gaseous Cr(CO)4(NCMe)⁺, quartet, cation of: (acetonitrile)tetracarbonylchromium / ωB97X-D3(BJ) (remark: a ground state's spin is unsure) / Cr–C distance (center to ligand) 2.027 angstrom / R_Cr–N 2.128 angstrom / θ_min(C–Cr–C) 89 degrees / largest ∠C–Cr–C 162 degrees / C–Cr–N angle 99 degrees